Computed values

According to PBEsol, RuCoNi2Al6 (P3m1, trigonal) (remark: without LO-TO splitting) has a highest Γ-point phonon frequency of 385 cm-1.